Simulation summary

Task: estimate the PBEsol result for Cu on Ge's site in diamond-cubic Ge (Fd-3m) (charge -3) (remark: from a small supercell, whose images affect the defect strongly).
Answer: Cu–Ge distance to the 4 nearest Ge neighbors 2.28 Å